## O-precovered W(110) (θ = 0.5 ML, threefold hollows, 2×1 structure), reaction Mo(CO)6 → Mo(CO)5* + CO*, 1.13 nm² cell, gas at 10 Pa
transition-state theory on r²SCAN+rVV10 results
remark: this method missed its lab check on sticking probabilities
log10(k$_{rev}$/s⁻¹) at 250 °C: 7.2

## clean (110) facet of Cu, reaction Ru(EtCp)2 → C14H17Ru* + H* (by C-H scission; Ru(EtCp)2 = bis(ethylcyclopentadienyl)ruthenium), 1.08 nm² cell, gas at 10 Pa
transition-state theory on optB88-vdW//r²SCAN+rVV10 results
remark: r2SCAN+rVV10 missed its lab check on sticking probabilities
log10(k$_{rev}$/s⁻¹) at 250 °C: 4.3
log10 of the probability of reaction per gas-surface collision at 250 °C: -2.9

## amorphous InGaZnO$_{4}$ surface with an OH density of 6.9 nm⁻², reaction O-H* + Hf(NEtMe)4 → O-Hf(NEtMe)3* + HNEtMe (Hf(NEtMe)4 = tetrakis(ethylmethylamido)hafnium), 2.33 nm² cell, gas at 10 Pa
transition-state theory on rev-vdW-DF2//r²SCAN+rVV10 results
remark: this method missed its lab check on sticking probabilities; one patch of a glass that a learned potential made; other bonds change too; the slab has a lower form
log10(k$_{rev}$/s⁻¹) at 250 °C: 7.9
log10 of the probability of reaction per gas-surface collision at 250 °C: 0.0

## clean (100) surface of TiN, reaction C4H12NSi* → CH3* + C3H9NSi* at a full inhibitor layer of bis(dimethylamino)dimethylsilane (bound by SiMe2(NMe2)2 → SiC4H12N* + C2H6N*; 1.1 per nm²), 1.78 nm² cell
transition-state theory on optB88-vdW//r²SCAN+rVV10 results
remark: r2SCAN+rVV10 missed its lab check on layers' densities and losses; the products may lie far above their lowest places; with estimated vibrations
log10(k$_{rev}$/s⁻¹) at 250 °C: 10.1